DFT results

| crystal | space group | case | method | formation enthalpy [eV] |
|---|---|---|---|---|
| InSc<sub>2</sub>Y<sub>3</sub>N<sub>6</sub> | P2/m | neutral Sc-on-Y antisite defect (ScY) (site 2 of 2), 24-atom cell, chemical potentials of the pure elements | BEEF-vdW | -0.3 |